{"formula": "orthorhombic HfCrAl4", "sg": "Pmma", "case": "(001)-oriented surface, 13.1 Å film", "xc": "DFT (r2SCAN)", "E_vac − EF [eV]": 4.19}
{"formula": "rhombohedral La2CoMnO6", "xc": "SevenNet-0 (machine-learned potential)", "elastic stiffness c44 [GPa]": 40.17, "Hill-averaged Poisson ratio": 0.337, "longitudinal sound velocity vl (polycrystalline) [km/s]": 5.242, "transverse wave speed cT in a polycrystalline solid [km/s]": 2.599, "θD from the mean sound velocity [K]": 378.6}
{"formula": "rhombohedral Sc7CoCl12", "sg": "R-3", "xc": "hybrid DFT (HSE06)", "calculated largest Eg near the Fermi energy [eV]": 0.653, "calculated HOMO-LUMO energy gap ΔEHL [eV]": 0.653}
{"formula": "orthorhombic Cd5SeTe4", "sg": "Imm2", "case": "(010)-oriented surface, 11.3 Å film", "xc": "HISS", "E_vac − E_CBM [eV]": 3.82}
{"formula": "monoclinic LaCO", "sg": "C2/m", "xc": "DFT (LDA)", "calculated largest Eg near the Fermi energy [eV]": 2.795, "calculated HOMO-LUMO energy gap ΔEHL [eV]": 2.795}
{"formula": "trigonal Hf2ZrSiC4", "sg": "P3m1", "case": "neutral antisite hafnium on the zirconium sublattice (HfZr), 32-atom cell, from the pure elements", "xc": "DFT (r2SCAN)", "formation energy [eV]": -0.15}
{"formula": "monoclinic Hf2ZrS4Se2", "sg": "Cm", "case": "two-dimensional (2D) nanosheet, 1 layer", "xc": "r²SCAN+rVV10", "IP [eV]": 6.25}
{"formula": "trigonal Hf2ZrC2N", "sg": "P3m1", "xc": "MACE-MPA-0 (machine-learned potential)", "remark": "without LO-TO splitting", "highest-frequency Γ mode without LO–TO splitting [cm⁻¹]": 591}